crystal & symmetry & case & method & ionization potential [eV] \\
\hline
nadorite (PbSbO$_2$Cl) & - & (100) surface, 11.4 Å film & DFT (PBE) & 6.10 \\
Sb$_2$STe$_2$ & - & 2D sheet & PBE+D3(BJ) & 5.05 \\
ZnPS$_3$ & C2/m, No. 12 & 2D sheet, 2 layers & PBE+D3(BJ) & 6.01 \\
GeSe & - & 2D sheet & HSE06@PBE & 4.51 \\